Within rev-vdW-DF2//r2SCAN+rVV10, C2H6 on the Si0.5Ge0.5(100) surface bearing OH on Si and H on Ge of every dimer in the alternate-side configuration (molecularly adsorbed at 0.82 per nm²) (remark: not checked against measurements; one random arrangement of the alloy) is found to have an adsorption energy (negative if bound) of -0.21 eV. Within r2SCAN ΔSCF on r2SCAN+rVV10 geometries, a Cl atom (bonded to 2 Zn of the surface) of the adsorbed product of the step HfCl4 → HfCl3* + Cl* on clean wurtzite ZnO(10-10) (surface coverage 0.75 nm⁻²) (remark: its lab check passed, but had no case like this; the product may have lower forms) is found to have a core-level Cl 2p3/2 binding energy (from the vacuum level of the adsorbate-free surface, calibrated to one measured line) of 203.55 eV. Within scalar-relativistic ωB97M-V, an isolated neutral Y–Tc atom pair (lowest-lying state found, central collision (b = 0), energy in the centre-of-mass frame) (remark: not checked against measurements) is found to have a distance of closest approach (at 1000 eV) of 0.661 Å and a distance of closest approach (at 3000 eV) of 0.4701 Å. Within rev-vdW-DF2//r2SCAN+rVV10, the reaction O-H* + AlMe2(OiPr) → O-AlMe(OiPr)* + CH4 (AlMe2(OiPr) = isopropoxodimethylaluminium) on amorphous SiO2 with 4.1 OH per nm² (1.45 nm² cell) (remark: not checked against measurements; one patch of a glass that a learned potential made; the slab has a lower form) is found to have a reaction energy (from the separated reactants to the separated products) of -2.94 eV. Within RPBE//rev-vdW-DF2, the reaction Mo((CH3)3CN)* → Mo(CH3C(CH2)(CH3)N)* + H* on Mo(321) is found to have an activation barrier from the adsorbed reactant of 0.87 eV. perovskite CaHfO3 ((001) film at +2% biaxial strain, space group P21/m) was studied in LDA (remark: not checked against measurements), where its strain energy relative to the stress-free cell equals 55.8 meV per formula unit and its mean in-plane stress (positive if tensile) equals 7.0 GPa. Within rev-vdW-DF2, an ordered monolayer of the alkyne C6H10 (R-C≡CH → RCC* + ½ H2, R = butyl) on (110) face of bare tungsten (molecules packed at 4.04 per nm², 2 to a cell) (remark: this kind of calculation missed its lab check; such changes were mostly too negative) is found to have a change in work function on coating of -1.05 eV. Within HSE06 ΔSCF on r2SCAN geometries, Ta_{i} in m-hafnium oxide (charge +1, atom: Hf with 7 O at 2.05 to 2.32 Å and 1 Ta at 2.57 Å, 2.6 Å from the defect) (remark: such values missed their lab check, which had only other elements; the frozen core may make Hf's shifts 10 to 20% too large; less sure, as charge may have moved towards the hole) is found to have a core-level Hf 4f binding-energy shift (relative to the perfect crystal) of -1.38 eV.